CoV2S4 [No. 12] by r2SCAN meta-GGA -> E_form -1.02 eV/atom
Ca3AlN3 [No. 14] by r2SCAN meta-GGA -> E_form -1.21 eV/atom
RbCa(NH2)3 [No. 15] by r2SCAN meta-GGA -> E_form -0.59 eV/atom
Ba2CaO3 [No. 164] by r2SCAN meta-GGA -> E_form -2.82 eV/atom
Cs2AgCl3 [No. 62] by r2SCAN+rVV10 -> E_form -1.79 eV/atom
Ca6Ni5O15 [No. 4] by r2SCAN+U -> E_form -2.00 eV/atom
LaAlO3 [No. 74] by r2SCAN meta-GGA -> E_form -3.62 eV/atom [measured: LaAlO3 (perovskite, R-3c): formation enthalpy -1801.6 kJ/mol (298 K)]
Li3AlN2 [No. 206] by r2SCAN meta-GGA -> E_form -0.99 eV/atom [measured: formation enthalpy -567.8 kJ/mol (cubic, 298 K, oxide melt solution calorimetry)]
Ba2Pr2Co4O11 [P2/m] by r2SCAN+U -> E_form -2.27 eV/atom
AgCu2PSe4 [No. 121] by r2SCAN meta-GGA -> E_form -0.19 eV/atom
CaTi4O9 [No. 85] by r2SCAN meta-GGA -> E_form -3.26 eV/atom
CaSO4 [No. 181] by r2SCAN meta-GGA -> E_form -2.38 eV/atom [measured: formation enthalpy -335.52 kcal/mol (soluble form β, 298 K)]
Rb2AgVSe4 [No. 70] by r2SCAN+rVV10 -> E_form -1.01 eV/atom
Ba3Al2S6 [C2/c] by r2SCAN+rVV10 -> E_form -2.02 eV/atom
LiFe2F6 [No. 102] by r2SCAN+U -> E_form -2.74 eV/atom
YbRh2Ge2 [No. 139] by r2SCAN meta-GGA -> E_form -0.91 eV/atom
Rb2Co3S4 [No. 72] by r2SCAN meta-GGA -> E_form -0.84 eV/atom
Ag2SiSe3 [Cc] by r2SCAN+rVV10 -> E_form -0.32 eV/atom
Na2MnGeO4 [Pc] by r2SCAN+U -> E_form -2.02 eV/atom
Li2ZrTeO6 [No. 146] by r2SCAN meta-GGA -> E_form -2.30 eV/atom
Mg4Se3S [No. 31] by r2SCAN+rVV10 -> E_form -1.50 eV/atom
elpasolite Rb2NaCrF6 by r2SCAN+U -> E_form -3.15 eV/atom
Cu(C4H4N2)(SCN) [No. 4] by r2SCAN+rVV10 -> E_form 0.11 eV/atom
YCoTeO6 [No. 163] by r2SCAN+U -> E_form -2.08 eV/atom